Compound & Symmetry & Functional & Remark & Result \\
\hline
Cs$_{3}$Sb$_{2}$Te$_{3}$ & R3 & r2SCAN+rVV10 & the crystal is unstable & energy released on O$_{2}$ uptake 5.51 eV per molecule \\
KRhSn$_{2}$S$_{6}$ & P$\bar{3}$1m & r2SCAN & - & energy released on O$_{2}$ uptake 4.04 eV per molecule; first-step gravimetric O$_{2}$ capacity 16.8 % \\